DFT results

GeNb2O6 (#146) by r²SCAN (remark: signs depend on the cell's orientation) => Pockels coefficient (r22) 7.28 pm/V, Pockels coefficient (r51) -4.68 pm/V, Pockels coefficient (r33) 2.26 pm/V, Pockels coefficient (r11) -0.96 pm/V, Pockels coefficient (r41) 0.53 pm/V, Pockels coefficient (r13) -0.21 pm/V
Mg2SnO4 (P4122) by r²SCAN (remark: signs depend on the cell's orientation) => Pockels coefficient (r41) 0.04 pm/V
SrGe3S4 (Pm) by r²SCAN (remark: signs depend on the cell's orientation) => Pockels coefficient (r11) -1.26 pm/V, Pockels coefficient (r21) 1.19 pm/V, Pockels coefficient (r42) -1.02 pm/V, Pockels coefficient (r13) -0.38 pm/V
AsP3Ru2 (#6) by r²SCAN (remark: signs depend on the cell's orientation) => Pockels coefficient (r11) -1.14 pm/V, Pockels coefficient (r21) -0.88 pm/V, Pockels coefficient (r33) -0.52 pm/V, Pockels coefficient (r31) -0.47 pm/V, Pockels coefficient (r62) -0.37 pm/V, Pockels coefficient (r13) -0.34 pm/V
AlBCaO4 (#37) by r²SCAN (remark: signs depend on the cell's orientation) => Pockels coefficient (r33) 0.87 pm/V, Pockels coefficient (r23) -0.67 pm/V, Pockels coefficient (r13) -0.50 pm/V, Pockels coefficient (r42) -0.49 pm/V, Pockels coefficient (r51) -0.37 pm/V
Ag4CdGe2S7 (#9) by r²SCAN (remark: signs depend on the cell's orientation) => Pockels coefficient (r13) -3.23 pm/V, Pockels coefficient (r21) 3.21 pm/V, Pockels coefficient (r51) -3.01 pm/V, Pockels coefficient (r33) 2.83 pm/V, Pockels coefficient (r62) 2.27 pm/V, Pockels coefficient (r11) -1.85 pm/V
AgIn5S4Se4 (#111) by r2SCAN and r2SCAN+rVV10 (remark: signs depend on the cell's orientation) => Pockels coefficient (r41) -4.37 pm/V, Pockels coefficient (r63) -4.29 pm/V
Cu3OPSe3 (#8) by r²SCAN (remark: signs depend on the cell's orientation) => Pockels coefficient (r33) 0.78 pm/V, Pockels coefficient (r21) 0.60 pm/V, Pockels coefficient (r51) -0.58 pm/V, Pockels coefficient (r62) -0.51 pm/V
Li2ZnGeO4 (Pmn21) by r²SCAN (remark: signs depend on the cell's orientation) => Pockels coefficient (r33) -1.42 pm/V, Pockels coefficient (r23) 0.90 pm/V, Pockels coefficient (r13) 0.68 pm/V, Pockels coefficient (r42) 0.47 pm/V, Pockels coefficient (r51) 0.30 pm/V
CaP (#189) by r²SCAN (remark: signs depend on the cell's orientation) => Pockels coefficient (r11) 0.35 pm/V
Ag3PSe4 (#31) by r²SCAN (remark: signs depend on the cell's orientation) => Pockels coefficient (r33) 3.49 pm/V, Pockels coefficient (r23) -2.97 pm/V, Pockels coefficient (r13) -1.91 pm/V, Pockels coefficient (r51) -1.55 pm/V, Pockels coefficient (r42) -1.48 pm/V
Ag2Ga2SeTe3 (#5) by r2SCAN and r2SCAN+rVV10 (remark: signs depend on the cell's orientation) => Pockels coefficient (r32) -5.29 pm/V, Pockels coefficient (r43) -5.19 pm/V, Pockels coefficient (r12) 4.66 pm/V, Pockels coefficient (r63) -4.51 pm/V, Pockels coefficient (r61) 4.26 pm/V, Pockels coefficient (r52) -4.24 pm/V
tetragonal AgTe2Tm by r2SCAN and r2SCAN+rVV10 (remark: signs depend on the cell's orientation) => Pockels coefficient (r41) 1.16 pm/V, Pockels coefficient (r63) 0.20 pm/V
Ag2HgSSe3Si (#8) by r2SCAN and r2SCAN+rVV10 (remark: signs depend on the cell's orientation) => Pockels coefficient (r11) 10.7 pm/V, Pockels coefficient (r51) 7.84 pm/V, Pockels coefficient (r13) 7.16 pm/V, Pockels coefficient (r31) 6.50 pm/V, Pockels coefficient (r53) 5.24 pm/V, Pockels coefficient (r23) -3.61 pm/V
Au3P11 (#8) by r²SCAN (remark: signs depend on the cell's orientation) => Pockels coefficient (r53) 0.13 pm/V, Pockels coefficient (r21) 0.08 pm/V, Pockels coefficient (r51) 0.07 pm/V, Pockels coefficient (r31) -0.05 pm/V
O6RbScSe2 (#186) by r²SCAN (remark: signs depend on the cell's orientation) => Pockels coefficient (r33) 0.79 pm/V, Pockels coefficient (r51) -0.75 pm/V, Pockels coefficient (r13) 0.55 pm/V